Q: What does DFT (LDA) give for the tantalum nickel aluminum germanide TaNi<sub>2</sub>Al<sub>2</sub>Ge [No. 139] (remark: doubtful: it includes the strain energy of another functional's geometry)?
A: The enthalpy of mixing ΔH<sub>mix</sub> from the P4/mmm end members TaNi<sub>2</sub>Al<sub>3</sub> and TaNi<sub>2</sub>Ge<sub>3</sub> is -46.89 meV per atom.